Q: What does PBEsol+D3(BJ) give for a freestanding sheet of AlGaTeSe (remark: doubtful: the cell and its end members may not have kept one structure)?
A: The energy of mixing from Al2TeSe and Ga2TeSe as such sheets is -0.803 meV/atom.